crystal; case; theory; remark; isotropic hyperfine parameter a(⁶⁹Ga) [MHz]; b(⁶⁹Ga) (axial hf term, A∥ = a + 2b) [MHz]
gallium nitride (GaN); lithium–hydrogen complex (Li_Ga–H_i), charge 0, spin 1/2, about Cs symmetry, nucleus: Ga with 4 N at 1.92 to 1.94 Å, 1.94 Å from the atom with the most spin, mean of 2 alike; HSE06; the isotropic part lacks core polarization; -103; 1.11